DFT results

β-silicon nitride, Si vacancy, net charge -3, electron spin 1/2, roughly Cs local symmetry by DD-PBE0 on HSE06 geometries => net spin on all the N atoms 0.96 electrons, net spin on all the Si atoms 0.03 electrons